Computed values

Ba$_{6}$ZrO$_{8}$ (#225) by HSEsol → calculated bandgap 3.96 eV